At the r²SCAN level, interstitial N at the Σ3 (112)[1-10] symmetric tilt grain boundary in L12 Al3Sc (solute concentration per unit boundary area: 0.61 nm⁻²) (remark: not checked against measurements) shows a segregation energy from the same sort of site in bulk Al3Sc (negative if bound) at the most stable site of -0.98 eV.